First-principles data

When Ho-211 (BaHo2CuO5) is calculated with r2SCAN+rVV10 (remark: in its own antiferromagnetic order; 4f moments left out), the net magnetic moment is 0.00 μB/atom.
When V2GeC MAX phase is calculated with vdW-DF-cx, the net magnetic moment is 0.00 μB/atom.
We ran optB86b-vdW on Pd (space group Fm-3m) and found that its net magnetic moment is 0.15 μB/atom.
We ran HSE06+D3 on C14 HfMn2 (remark: in its own antiferromagnetic order) and found that its net magnetic moment is 0.00 μB/atom.